| Formula | Case | Method | Remark | Result |
|---|---|---|---|---|
| Fe-doped rocksalt GaN with 4.17% of the cation sites substituted | zero external stress, random alloy modelled by one Ga₄₆Fe₂N₄₈ SQS | HSE06 on r²SCAN+rVV10 geometries | this method missed its lab check | calculated Eg (counting any defect levels) 1.76 eV |
| polar o-HfO₂ co-doped with cation-site Gd (12.5%) and anion-site F (6.25%) | zero external stress, random alloy modelled by one Hf₂₈Gd₄O₆₀F₄ SQS | r²SCAN+rVV10 | not checked against measurements; 4f levels left out | calculated Eg (counting any defect levels) 4.88 eV |
| gallium-doped Hf₀.₇₅Zr₀.₂₅O₂, monoclinic P21/c polymorph, 12.5% cation-site substitution, 3.12% of O sites vacant as compensation | zero external stress, random alloy modelled by one Hf₂₁Zr₇Ga₄O₆₂ SQS | HSE06 on r²SCAN+rVV10 geometries | not checked against measurements | calculated Eg (counting any defect levels) 5.32 eV |
| rutile TiO₂ with 3 Ti replaced by Ta and 1 by Li in a supercell of 16 formula units | lowest in energy of the arrangements tried, relaxed to σij = 0, Cm space group | HSE06 on r²SCAN+rVV10 geometries | not checked against measurements; the rutile cell can't hold a distortion that may lower it | calculated Eg 3.43 eV |
| La–Si co-doped polar o-phase HfO₂ (Pca2_1) with La on 12.5% and Si on 6.25% of cation sites, compensated by vacancies on 3.12% of O sites | unstressed, a single quasi-random Hf₂₆La₄Si₂O₆₂ supercell, uniform P reversal in which polar and spacer layers trade places | HSE06 on r²SCAN+rVV10 geometries | - | calculated Eg (at the transition state) 5.66 eV |
| polar Pca2₁ HfO₂ containing Ca on 6.25% of cation sites together with compensating O-site vacancies on 3.12% of O sites | (001) film, +2% biaxial strain, one Hf₃₀Ca₂O₆₂ SQS, lowest-barrier unconstrained switching path found, 32 f.u. | HSE06 on r²SCAN+rVV10 geometries | - | calculated Eg (at the transition state) 5.14 eV |
| Y-doped antipolar orthorhombic Pbca HfO₂ with 12.5% Y on the cation sites and 3.12% charge-compensating O vacancies on the O sites | +2% biaxial strain relative to the polar phase's (111) plane, lowest-energy orientation for this phase, one Hf₂₈Y₄O₆₂ SQS cell | r2SCAN | not checked against measurements | calculated Eg (counting any defect levels) 4.60 eV |
| polar Pca2₁ Hf₀.₅Zr₀.₅O₂ containing Ba on 3.12% of cation sites together with compensating O-site vacancies on 1.56% of O sites | (001) film, -2% biaxial strain, Zr₁₆Hf₁₅BaO₆₃ SQS cell, homogeneous polarization switching via Pbcm with O crossing the cation planes | HSE06 on r²SCAN+rVV10 geometries | - | calculated Eg (at the transition state) 5.19 eV |
| Ga-doped antipolar orthorhombic Pbca Hf₀.₅Zr₀.₅O₂ with 12.5% Ga on the cation sites and 3.12% charge-compensating O vacancies on the O sites | +2% biaxial strain relative to the polar phase's (001) plane, lowest-energy orientation for this phase, one Hf₁₄Zr₁₄Ga₄O₆₂ SQS cell | HSE06 on r²SCAN+rVV10 geometries | not checked against measurements | calculated Eg (counting any defect levels) 5.31 eV |
| Gd-doped layered hexagonal GaN (33.3% of cation sites, layers held flat) | εxx = εyy = -2% referred to the wurtzite phase's (0001) plane, one SQS realization, Ga₃₂Gd₁₆N₄₈ | PBEsol | the same calculation in HSE06 missed its lab check; 4f levels left out | calculated Eg (counting any defect levels) 1.01 eV |
| anatase TiO₂ supercell of 16 formula units with 1 Ti replaced by Zn and 2 H added interstitially | lowest-energy configuration found, zero stress, space group P1 | DD-PBE0 on r²SCAN+rVV10 geometries | not checked against measurements | calculated Eg 3.55 eV |
| α-PbO2-type TiO2 with 1 Y for Ti and 1 V for Ti in 16 formula units | lowest arrangement found, stress-free, space group P1 | HSE06 on r²SCAN+rVV10 geometries | not checked against measurements; the α-PbO2-type cell's phonons weren't tested | calculated Eg 3.72 eV |
| AlN, layered hexagonal, buckling suppressed by constraint, cation-site dopants Ca (8.33%) and Zr (8.33%) | εxx = εyy = -2% referred to the wurtzite phase's (0001) plane, one SQS realization, Al₄₀Ca₄Zr₄N₄₈ | HSE06 on r²SCAN+rVV10 geometries | this method missed its lab check | calculated Eg (counting any defect levels) 2.91 eV |
| polar orthorhombic Hf₀.₅Zr₀.₅O₂ (space group Pca2_1) with 3.12% of the cations replaced by Si and 3.12% by Ce | zero external stress, single Hf₁₅Zr₁₅SiCeO₆₄ SQS cell, lowest-lying free (unconstrained) switching path found, 32-f.u. cell | HSE06 on r²SCAN+rVV10 geometries | - | calculated Eg (at the transition state) 4.09 eV |
| polar orthorhombic (Pca21) HfO2 with La on 6.25% of the cation sites and Nb on 6.25% of the cation sites | clamped to the polar phase's (001) plane at -2% biaxial strain, in its own lowest orientation, one quasi-random Hf28La2Nb2O64 cell | HSE06 on r²SCAN+rVV10 geometries | not checked against measurements | calculated Eg (counting any defect levels) 4.58 eV |
| Mg/Hf co-substituted wurtzite AlN with cation-site fractions of 8.33% Mg and 8.33% Hf | uniform switching path through layered-hexagonal, (0001) film, ε_biax = +3%, one quasirandom Al₄₀Mg₄Hf₄N₄₈ cell | HSE06 on r²SCAN+rVV10 geometries | - | calculated Eg (at the transition state) 3.19 eV |